Simulation summary

Crystal & Symmetry & Case & Method & Remark & Result \\
\hline
NbVSSe3 & P3m1 & - & SevenNet-l3i5 (machine-learned potential) & doubtful: it includes the strain energy of another functional's geometry & formation energy -0.8 eV atom⁻¹ \\
TiMnCo6 & P4/mmm & - & GGA-PBEsol & - & volume 11 Å³/atom \\
Ag3Hg2In3Se8 (silver mercury indium selenide) & No. 81 & - & r2SCAN meta-GGA & - & formation energy -0.5 eV atom⁻¹ \\
Br2 Cl2 In2 Pb1 & No. 12 & - & r2SCAN+rVV10 & - & shortest bond length from Pb to its first coordination sphere 2.893 Å; distance from Pb to its farthest first-shell neighbor 3.009 Å \\
Ca-Au-Al compound Ca2Au5Al2 & No. 123 & -1% (100) biaxial strain & BLYP & doubtful & density of states within about 0.2 eV of the Fermi energy 0.463 states/eV per atom \\
Cu1 Li1 O4 S1 & No. 82 & - & TASK & - & m_e* 0.62 m_0 \\
ordered Hg0.2Cd0.8Se & No. 82 & - & TPSSh & - & theoretical E_g 1.0 eV \\
copper(I) orthovanadate & No. 121 & - & r2SCAN meta-GGA & - & formation energy -1.4 eV atom⁻¹ \\
sulfur(VI) fluoride & No. 229 & under 6 GPa & MN15-L & - & theoretical E_g (direct) 8.589 eV \\
ordered Ca3Mo0.5W0.5O6 & No. 148 & +3% uniaxial strain parallel to [11-20] & HSE06 hybrid DFT & - & theoretical E_g 4.1 eV \\
H1 Na1 Se1 Zn1 & No. 166 & - & r2SCAN meta-GGA & - & m_h* (harmonic average over directions) 0.634 m_0 \\
Ba1 Co1 O8 Se2 & No. 148 & two-up, one-down spin sequence & LDA+U & - & net magnetic moment μ 0.1 Bohr magnetons per atom \\